With PBEsol on r²SCAN+rVV10 geometries, we obtain for anatase TiO<sub>2</sub>:Lu (2 Lu replacing Ti, 1 O vacancy, 16-formula-unit cell) (relaxed to zero stress, lowest-energy configuration sampled, SG P1, axes as in ideal anatase, a ≤ b) (remark: not checked against measurements) a site-averaged aa component of the Lu Born effective charge tensor of 4.24 e, a mean Lu BEC along b of 3.83 e, a site-averaged BEC of Lu along c of 4.28 e, a site-averaged aa component of the Ti Born effective charge tensor of 6.28 e, a mean Ti BEC along b of 5.93 e and a site-averaged BEC of Ti along c of 5.38 e.